According to GGA-PBEsol, zinc blende GaAs(110) surface (F-43m) (thickness t = 12.1 Å) has an E_vac − E_CBM of 4.09 eV. Experiment gives the (110) surface of GaAs (F-43m) an electron affinity of 4.07 eV (single crystal, (110) face, photoelectric threshold minus gap).
At the HSE06@PBE level, rhombohedral ordered In0.5Al0.5P0.5As0.5(11-20) surface (R3m) (thickness t = 4.1 Å) shows a valence band maximum below the vacuum level of 5.95 eV.
According to HSE06@PBE, orthorhombic ordered Cd0.5Zn0.5S0.5Se0.5(010) surface (Pmc2_1) (thickness t = 14.1 Å) has a valence band maximum below the vacuum level of 6.28 eV.
According to HSEsol, Al2Se2ClBr (Pmm2) (under -1.2% of biaxial strain in the (001) plane (on the ordered crystal's own axes)) has a calculated max. energy gap near EF of 1.820 eV and a calculated HOMO-LUMO gap of 1.820 eV.
At the PET-OMat-S (machine-learned potential) level, the (111) surface of NiSi2 (Fm-3m) (15.6 Å film) shows an E_surf of 1.11 J m-2.
At the r2SCAN meta-GGA level, a neutral vacancy on the gold sublattice (VAu) (6-fold site) in hexagonal BaAu5 (P6/mmm) (calculated in a cell of 36 atoms) shows a mean radial displacement of the defect's first coordination shell (positive outward) of -0.058 angstrom and a largest displacement magnitude among host-lattice atoms of 0.126 angstrom.
According to GGA-PBE, orthorhombic Fe4O3F5 (Amm2) has a density of electronic states g(E) within roughly 0.4 eV on either side of the Fermi level of 0.375 states/eV per atom, a spin polarization near the Fermi level of -3.60 % and a largest local magnetic moment (spin contribution) of 3.759 μB.
At the PBE0@PBE level, a (111)-oriented surface of diamond (C) (slab thickness 18.5 Å, H-passivated) shows a valence band maximum below the vacuum level of 4.33 eV.
According to SevenNet-l3i5 (machine-learned potential), Tl2FeGeTe4 (I-42m) has a lowest optical phonon frequency at Γ (imaginary shown as negative) of 16.83 cm-1.
According to GGA-PBE, a scandium atom occupying a titanium lattice site (ScTi) in orthorhombic ordered Hf0.5Ti0.5O2 (Pmn2_1) (1 of 4 replaced) has a total spin magnetic moment of the cell of 0.998 μB and a largest local magnetic moment (spin contribution) of 0.117 μB.
According to GGA-PBEsol, triclinic In2AlGa3N6 (P1) has a hardness (Vickers, empirical estimate) of 13.22 GPa, a longitudinal acoustic velocity (polycrystalline average) of 6.860 km s⁻¹, a polycrystalline transverse sound velocity of 3.779 km s⁻¹ and a Debye temperature from elastic constants of 541.6 K.
According to r2SCAN meta-GGA, Y substituting for La in L12 LaSn3 (Pm-3m) (1 in 8) has a lattice parameter a of 4.789 angstrom, a mean dopant–neighbour distance over the 12 closest atoms of 3.336 angstrom and a relative change in volume per atom of -0.784 %.